Simulation summary

Crystal; Space group; Case; Theory; Remark; Result
H-covered Ge(001)-2×1, with its top layer of Si; -; "band of the rock of SiH2 bonded to two Ge (2 modes per cell) at the reacting site before the step H* + H* → H2(g) (with both atoms from the first of two neighbouring top atoms that aren't dimerised (SiH-H and SiH-H); each site atom also has an outer H), 2.6 nm² cell"; rev-vdW-DF2; -; harmonic wavenumber (intensity-weighted mean) 353 cm-1
diamond cubic Si; -; oxygen–platinum complex (Oᵢ–Pt_Si), charge +1, Cs symmetry, local vibrational mode: the 2nd highest of 2, mostly of atoms other than the defect's O; RPBE at r2SCAN's lattice; -; harmonic wavenumber (64-site cell, one k-point) 580 cm-1
wurtzite AlN; P63mc; vacancy of Al next to interstitial H, charge 0, Cs symmetry, local vibrational mode: the 3rd highest of 3, a bend or wag of H across its bond to N; RPBE at r2SCAN's lattice; the ground state's spin is unsure; harmonic wavenumber 941 cm-1
bixbyite In2O3; Ia-3; interstitial H next to interstitial O, charge +1, C1 symmetry, local vibrational mode: the 2nd highest of 4, a bend or wag of H across its bond to O; RPBE at r2SCAN's lattice; -; harmonic wavenumber (80-site cell, one k-point) 1357 cm-1
β-Si3N4; P63/m; C on Si's site next to Mg on Si's site, charge -2, C1 symmetry, local vibrational mode: the 3rd highest of 3 found about its light atoms, mostly of atoms other than the defect's C, in a phonon gap; PBEsol at r2SCAN's lattice; "its lab check passed, but had no case like this; further local modes may be missing"; harmonic wavenumber 776 cm-1
wurtzite GaN; -; fluorine–aluminum complex (Fᵢ–Al_Ga), charge +1, Cs symmetry, local vibrational mode: the highest of 7; HSE06 at r2SCAN's lattice; -; harmonic wavenumber 784 cm-1
gaseous SiBrI2⁻; -; singlet, anion of: bromodiiodosilyl radical; ωB97X-D3(BJ); -; "harmonic wavenumber (mode 1 of 6 in ascending order) 70 cm-1; harmonic wavenumber (mode 2 of 6 in ascending order) 79 cm-1; harmonic wavenumber (mode 3 of 6 in ascending order) 108 cm-1; harmonic wavenumber (mode 4 of 6 in ascending order) 301 cm-1; harmonic wavenumber (mode 5 of 6 in ascending order) 311 cm-1; harmonic wavenumber (mode 6 of 6 in ascending order) 349 cm-1"
hydroxylated m-HfO₂(-111) surface (OH coverage: 2.3 nm⁻² terminal, 2.3 nm⁻² bridging); -; "band of the bend of OH bonded to two Hf (the lower in wavenumber of 2 such; one mode per cell) at the reacting site before the step Mo(CO)6 → Mo(CO)5* + CO, A_cell = 1.3 nm²"; rev-vdW-DF2; such values missed their lab check in r2SCAN+rVV10; harmonic wavenumber 946 cm-1
anatase TiO2; I41/amd; N on O's site next to interstitial H, charge 0, Cs symmetry, local vibrational mode: the highest of 2, mainly a stretch of N-H; HSE06 at r2SCAN's lattice; -; harmonic wavenumber 3409 cm-1
alpha-Al₂O₃; -; fluorine–carbon complex (F_O–C_Al), charge +2, C1 symmetry, local vibrational mode: the 2nd highest of 3; RPBE at r2SCAN's lattice; its lab check passed, but had no case like this; harmonic wavenumber 1362 cm-1
gaseous MgBr2⁻; -; doublet, anion of: magnesium dibromide; ωB97X-D3(BJ); -; "harmonic wavenumber (mode 1 of 3 in ascending order) 72 cm-1; harmonic wavenumber (mode 2 of 3 in ascending order) 261 cm-1; harmonic wavenumber (mode 3 of 3 in ascending order) 345 cm-1"
amorphous SiO₂ surface carrying 4.1 × 10¹⁴ OH/cm²; -; band of the symmetric C-H stretch of CH3 bonded to O (2 modes per cell) at the reacting site after the step O-H* + Si(nPr)(OMe)3 → O-Si(nPr)(OMe)2* + MeOH, A_cell = 1.5 nm²; PBEsol; "such values missed their lab check in r2SCAN+rVV10; one small patch, and a learned potential made the glass; the product may have lower forms"; harmonic wavenumber (intensity-weighted mean) 2939 cm-1
clean Si0.75Ge0.25(001)-2×1; -; "band of the Si-Si stretch of SiH2 bonded to two Si (mixed with the motion of the slab's own bonds; Si-Si stretch of SiH2 bonded to Si; one mode per cell) at the reacting site after the step Si2H6(g) → Si2H5* + H* (at the two atoms of one dimer (bare Si and bare Si)), A_cell = 2.4 nm²"; PBEsol; the product may have lower forms; harmonic wavenumber 447 cm-1
amorphous Ta₂O₅ surface carrying 4.7 × 10¹⁴ OH/cm²; -; "band of the bend of OH bonded to Ta (mixed with the Ta-O stretch of OH bonded to Ta; the 3rd highest in wavenumber of 3 such; one mode per cell), A_cell = 1.3 nm²"; PBEsol; "such values missed their lab check in r2SCAN+rVV10; one small patch, and a learned potential made the glass; less sure, as it couples to atoms that were held"; harmonic wavenumber 501 cm-1
bare Ru(0001); -; "band of the Ru-S stretch of S bonded to C and three Ru (the lower in wavenumber of 2 such; one mode per cell) at the reacting site after the step EtSH → SEt* + H* (EtSH dissociates at a bond to H), 1.0 nm² cell"; r2SCAN+rVV10; "such values missed their lab check in r2SCAN+rVV10; the product may have lower forms"; "harmonic wavenumber 315 cm-1; harmonic wavenumber with D in place of H 307 cm-1"
ZB GaAs; -; interstitial hydrogen (Hᵢ), charge -1, C3v symmetry, local vibrational mode: the 2nd highest of 2, a bend or wag of H across its bond to Ga, 2-fold degenerate; HSE06 at r2SCAN's lattice; -; harmonic wavenumber (64-site cell, one k-point) 785 cm-1
bare Mo(110); -; "band of the up-and-down vibration of H bonded to three Mo (mixed with the in-plane vibration of H bonded to three Mo; one mode per cell) at the reacting site before the step F* + H* → HF (earlier: HF dissociates at a bond to H), 1.1 nm² cell"; PBEsol; such values missed their lab check in r2SCAN+rVV10; harmonic wavenumber 1152 cm-1
4H-SiC; P63mc; C on Si's site next to C on Si's site, 4H polytype, charge +2, C1 symmetry, local vibrational mode: the highest of 4 found about its light atoms, mainly a stretch of C-C; r²SCAN; "the structure may be metastable in r2SCAN; the structure changed as it relaxed; further local modes may be missing"; "harmonic wavenumber 1074 cm-1; harmonic wavenumber (¹³C in place of ¹²C at both of the defect's C) 1052 cm-1; harmonic wavenumber (¹³C in place of ¹²C at a C 1.50 Å from the defect's C) 1058 cm-1"
gaseous SiS2; -; name: silicon disulfide; ωB97X-D3(BJ); -; "harmonic wavenumber (mode 1 of 4 in ascending order) 203 cm-1; harmonic wavenumber (mode 2 of 4 in ascending order) 203 cm-1; harmonic wavenumber (mode 3 of 4 in ascending order) 546 cm-1; harmonic wavenumber (mode 4 of 4 in ascending order) 964 cm-1"
β-Ga2O3; C2/m; Fe on Ga's site next to interstitial H, charge +1, at a 6-fold site of Ga, Cs symmetry, local vibrational mode: the 2nd highest of 3, a bend or wag of H across its bond to O; r²SCAN; -; "harmonic wavenumber 1389 cm-1; harmonic wavenumber (D in place of the defect's H) 1005 cm-1; harmonic wavenumber (¹⁸O in place of ¹⁶O at an O 1.06 Å from the defect's H) 1387 cm-1"
CuAu-type In₀.₅Ga₀.₅As; -; hydrogen–vacancy complex (Hᵢ–V_As), In and Ga in alternate (001) planes (the real alloy is mostly random), charge 0, Cs symmetry, local vibrational mode: the 3rd highest of 3, a bend or wag of H across its bond to Ga; PBEsol at r2SCAN's lattice; the structure may be metastable in r2SCAN; harmonic wavenumber (64-site cell, one k-point) 489 cm-1
gaseous La(OH); -; name: hydroxolanthanum; ωB97X-D3(BJ); -; "harmonic wavenumber (mode 1 of 4 in ascending order) 369 cm-1; harmonic wavenumber (mode 2 of 4 in ascending order) 375 cm-1; harmonic wavenumber (mode 3 of 4 in ascending order) 609 cm-1; harmonic wavenumber (mode 4 of 4 in ascending order) 3965 cm-1"